| compound | space group | system | theory | remark | result |
|---|---|---|---|---|---|
| Ca2CrO4 | I4/mmm | +1.5% shear strain between [110] and [001] | r²SCAN | - | density of states within about 0.2 eV of the Fermi level 0.354 states/eV per atom; spin polarisation near the Fermi level 100 %; largest spin moment on one atom 1.942 μB; energy relative to the unstrained cell 0.746 meV/atom; shear stress 1.360 GPa |
| monoclinic Cd3 S1 Te4 Zn2 | Cm | - | HSE | - | theoretical smallest direct gap 1.578 eV; hole mass (harmonic mean over directions) 0.260 m_e |
| La2Pd2Tl | P4/mbm | at 4.5 GPa | WC | doubtful | density of states within about 0.2 eV of the Fermi level 0.542 states/eV per atom |
| rhombohedral Cd1 Pb3 S4 | R-3m | in the Pb3CdSe4 lattice | PBE0 | - | theoretical band gap 1.88 eV |